Calculated properties

initially bare rutile-phase TiO2(110) with O replaced by Cl (2 Cl per O) at an areal density of 5.2 O nm⁻² (1.15 nm² surface cell) was studied in r²SCAN+rVV10 (remark: a rebuilt layer, which a real surface needn't reach; sensitive to the slab's thickness), where its q_Cl from Bader charge analysis, averaged over added Cl with 2 Ti in the first coordination shell equals -0.59 e and its mean Cl-Ti bond length for added Cl bonded to 2 Ti equals 2.445 Å.